DFT results

crystal & system & functional & remark & reaction energy of the conversion [eV] \\
\hline
bare CaO(100) & reaction Ca* + MoF6(g) → [1 Mo in Ca's place, with 4 F adsorbed]* + CaF2(g) at a top Ca atom (originally bonded to 5 O), 1.37 nm² cell & ωB97M-V//r2SCAN+rVV10 & not checked against measurements & -4.67 \\
clean (100) surface of MnO & reaction Mn* + WF6(g) → [1 W in Mn's place, with 4 F adsorbed]* + MnF2(g) at a top Mn atom (originally bonded to 5 O), 1.35 nm² slab cell & rev-vdW-DF2//r2SCAN+rVV10 & not checked against measurements; the new atom lies far from the old one's site & -1.12 \\
clean bixbyite Y$_2$O$_3$(111) & reaction Y* + B(CH3)3(g) → [1 B in Y's place]* + Y(CH3)3(g) at a top Y atom (originally bonded to 5 O), 1.94 nm² slab cell & HSE06-D3(BJ)//r2SCAN+rVV10 & not checked against measurements & 6.32 \\